Calculated properties

Crystal, Space group, Method, Result
AlZr6P2, "P-62m, hexagonal", DFT (r2SCAN), interband ε2 (3 eV) 14; interband ε2 (5 eV) 9.6
MgScGe, "P-62m, hexagonal", DFT (r2SCAN), interband ε2 (3 eV) 19; interband ε2 (5 eV) 9.8
NbZr3C4, "Cmmm, orthorhombic", DFT (r2SCAN), interband ε2 (0.5 eV) 10; interband ε2 (0.75 eV) 7.9; interband ε2 (1 eV) 6.5; interband ε2 (1.25 eV) 6.1; interband ε2 (1.5 eV) 6.7; interband ε2 (2 eV) 12
Zn2Rh2Mg, "C2/m, monoclinic", DFT (r2SCAN), interband ε2 (3 eV) 10; interband ε2 (5 eV) 6.9
Y4Au2Zn, R-3m, DFT (r2SCAN), interband ε2 (0.5 eV) 86; interband ε2 (0.75 eV) 39; interband ε2 (1 eV) 31; interband ε2 (1.25 eV) 22; interband ε2 (1.5 eV) 15; interband ε2 (2 eV) 8.8
AlMg2Y, "F-43m, cubic", DFT (r2SCAN), interband ε2 (0.5 eV) 74; interband ε2 (0.75 eV) 89; interband ε2 (1 eV) 39; interband ε2 (1.25 eV) 15; interband ε2 (1.5 eV) 13; interband ε2 (2 eV) 25
HfScB4, "Immm, orthorhombic", DFT (r2SCAN), interband ε2 (3 eV) 14; interband ε2 (5 eV) 7.0
NiScGe3, "Cmmm, orthorhombic", DFT (r2SCAN), interband ε2 (3 eV) 16; interband ε2 (5 eV) 12
Ag2Mg4Ba3, "C2/m, monoclinic", DFT (r2SCAN), interband ε2 (0.5 eV) 68; interband ε2 (0.75 eV) 38; interband ε2 (1 eV) 29; interband ε2 (1.25 eV) 25; interband ε2 (1.5 eV) 18; interband ε2 (2 eV) 10
W2CaB6, "Immm, orthorhombic", DFT (r2SCAN), interband ε2 (0.5 eV) 44; interband ε2 (0.75 eV) 38; interband ε2 (1 eV) 25; interband ε2 (1.25 eV) 18; interband ε2 (1.5 eV) 16; interband ε2 (2 eV) 15
GaY6P2S3, "C2/m, monoclinic", DFT (r2SCAN), interband ε2 (0.5 eV) 26; interband ε2 (0.75 eV) 15; interband ε2 (1 eV) 14; interband ε2 (1.25 eV) 13; interband ε2 (1.5 eV) 9.8; interband ε2 (2 eV) 6.4
Ru5FeV4, "P4/mmm, tetragonal", DFT (r2SCAN), interband ε2 (0.5 eV) 75; interband ε2 (0.75 eV) 38; interband ε2 (1 eV) 26; interband ε2 (1.25 eV) 31; interband ε2 (1.5 eV) 37; interband ε2 (2 eV) 36
Pt2NiV, "Pmmn, orthorhombic", DFT (r2SCAN), interband ε2 (0.5 eV) 52; interband ε2 (0.75 eV) 56; interband ε2 (1 eV) 52; interband ε2 (1.25 eV) 46; interband ε2 (1.5 eV) 54; interband ε2 (2 eV) 55
Pt3RhNi2, "P4/mmm, tetragonal", DFT (r2SCAN), interband ε2 (0.5 eV) 98; interband ε2 (0.75 eV) 59; interband ε2 (1 eV) 48; interband ε2 (1.25 eV) 40; interband ε2 (1.5 eV) 34; interband ε2 (2 eV) 23
Au3RhY4, "P4/mmm, tetragonal", DFT (r2SCAN), interband ε2 (3 eV) 7.6; interband ε2 (5 eV) 8.0
Al4IrYGe2, "R-3m, rhombohedral", DFT (r2SCAN), interband ε2 (3 eV) 13; interband ε2 (5 eV) 9.6
In3Rh2Y2, "C2/m, monoclinic", DFT (r2SCAN), interband ε2 (0.5 eV) 54; interband ε2 (0.75 eV) 46; interband ε2 (1 eV) 35; interband ε2 (1.25 eV) 22; interband ε2 (1.5 eV) 17; interband ε2 (2 eV) 13
Y8PTe4Se3, "R-3m, rhombohedral", r²SCAN+rVV10, interband ε2 (3 eV) 3.6; interband ε2 (5 eV) 8.9
Sn3Ga3Nb10, "Fmm2, orthorhombic", DFT (r2SCAN), interband ε2 (3 eV) 16; interband ε2 (5 eV) 8.1
Ru3Zr2Sc, "P-3m1, trigonal", DFT (r2SCAN), interband ε2 (0.5 eV) 17; interband ε2 (0.75 eV) 17; interband ε2 (1 eV) 9.4; interband ε2 (1.25 eV) 16; interband ε2 (1.5 eV) 30; interband ε2 (2 eV) 20
SnNb2Ti, "P4/mmm, tetragonal", DFT (r2SCAN), interband ε2 (3 eV) 17; interband ε2 (5 eV) 10
perovskite NiLiH3, -, DFT (r2SCAN), interband ε2 (0.5 eV) 5.5; interband ε2 (0.75 eV) 6.0; interband ε2 (1 eV) 6.7; interband ε2 (1.25 eV) 8.1; interband ε2 (1.5 eV) 11; interband ε2 (2 eV) 13
Cu4MgSr, "F-43m, cubic", DFT (r2SCAN), interband ε2 (3 eV) 6.6; interband ε2 (5 eV) 3.5
Be4Ni2Si, "P63mc, hexagonal", DFT (r2SCAN), interband ε2 (0.5 eV) 13; interband ε2 (0.75 eV) 25; interband ε2 (1 eV) 35; interband ε2 (1.25 eV) 33; interband ε2 (1.5 eV) 30; interband ε2 (2 eV) 28
InRaP, "Pnma, orthorhombic", r²SCAN+rVV10, interband ε2 (0.5 eV) 14; interband ε2 (0.75 eV) 9.0; interband ε2 (1 eV) 5.6; interband ε2 (1.25 eV) 5.2; interband ε2 (1.5 eV) 4.8; interband ε2 (2 eV) 11
SnAsSe3, "P63mc, hexagonal", r²SCAN+rVV10, interband ε2 (0.5 eV) 4.3; interband ε2 (0.75 eV) 0.66; interband ε2 (1 eV) 11; interband ε2 (1.25 eV) 23; interband ε2 (1.5 eV) 14; interband ε2 (2 eV) 25
Sn2PtPd5, "Pbam, orthorhombic", DFT (r2SCAN), interband ε2 (3 eV) 13; interband ε2 (5 eV) 6.3
In4Au3PtBa2, "P-4m2, tetragonal", DFT (r2SCAN), interband ε2 (3 eV) 5.6; interband ε2 (5 eV) 5.7
Ag6Ca2Ba, "P6/mmm, hexagonal", DFT (r2SCAN), interband ε2 (0.5 eV) 46; interband ε2 (0.75 eV) 26; interband ε2 (1 eV) 16; interband ε2 (1.25 eV) 20; interband ε2 (1.5 eV) 19; interband ε2 (2 eV) 9.7
SrNbIr2Al, I-4m2, DFT (r2SCAN), interband ε2 (3 eV) 15; interband ε2 (5 eV) 9.0
BiAuPd5, "P4/mmm, tetragonal", DFT (r2SCAN), interband ε2 (0.5 eV) 80; interband ε2 (0.75 eV) 34; interband ε2 (1 eV) 33; interband ε2 (1.25 eV) 25; interband ε2 (1.5 eV) 26; interband ε2 (2 eV) 16
AlZrSc, "I4mm, tetragonal", DFT (r2SCAN), interband ε2 (3 eV) 16; interband ε2 (5 eV) 7.3